Simulation summary

| Formula | Symmetry | System | Theory | Remark | Result |
|---|---|---|---|---|---|
| Tb2Fe2CSi2 | C2/m | (010) surface, 3.9 Å film | PBEsol | - | mean distance to the nearest neighbour 2.085 Å; distance between the film's outermost nuclei 2.404 Å; shortest distance between two atoms 1.723 Å |
| (100)-oriented Ca2Cu2Sn surface | C2/c | 14.1-Å-thick slab | OFR2 | - | work function 2.52 eV |
| CaGaInPd2 | - | film with its surfaces parallel to the (100) planes, around 9 Å in thickness, indices relative to the ordered structure's axes | PBEsol | - | lattice constant a 4.342 Å; lattice constant b 10.60 Å; mean distance to the nearest neighbour 2.606 Å; height between the outermost atoms 6.867 Å |
| Zr3GaN2 | P63/mmc | Pb substituting for Ga, 1 in 6 | PBEsol | - | density of states within about 0.4 eV of the Fermi level 0.432 states/eV per atom |
| WNi2Cu | P4/mmm | (110) surface, 3.8 Å film | r2SCAN | - | surface energy 2.56 J/m² |
| As3In7NP3 | Imm2 | silicon substituting for indium (SiIn) (site 7 of 7), substitution level 1/14 | HSE06 | - | calculated gap between filled and empty levels 0.000 eV |
| wurtzite-stannite Cu2GeMnS4 | - | neutral sulfur vacancy defect (VS) (site 3 of 3), 32-atom simulation cell | r²SCAN+rVV10 | - | net spin moment of the cell 20 μB; largest spin moment on one atom 4.349 μB |
| (110)-oriented In4Pd5Zr surface | P4/mmm | 9.4-Å-thick slab | optB88-vdW | doubtful | density of states within about 0.2 eV of the Fermi level 0.464 states/eV per atom |
| (010)-oriented BeCdSe2 surface | Pna2_1 | 11.9-Å-thick slab | r2SCAN | - | ionization energy 6.19 eV |
| BaCuInMg2 | Fmm2 | - | PET-OMAD-S (machine-learned potential) | - | volume 26.1 Å³ per atom |
| BGe3Ta5 | P6_3/mcm | neutral germanium vacancy defect (VGe), 36-atom simulation cell, with respect to the elemental phases | r2SCAN | - | formation energy 2.32 eV |
| (110)-oriented Ba2CaSr surface | P4mm | 16.9-Å-thick slab | r2SCAN | - | mean distance to the nearest neighbour 4.056 Å; distance between the film's outermost nuclei 14.10 Å; shortest distance between two atoms 3.939 Å |